DFT results

According to r2SCAN, sigma-phase Ta2Al has a states at the Fermi level of 0.52 per eV per atom.
At the r2SCAN level, Y3Rh7Pd2 intermetallic (R-3m) shows a states at the Fermi level of 0.73 per eV per atom.
At the r2SCAN level, RhPd6Pt12 (R-3) shows a states at the Fermi level of 1.38 per eV per atom.
According to r2SCAN, Fe2As3Te (Pm) has a states at the Fermi level of 0.23 per eV per atom.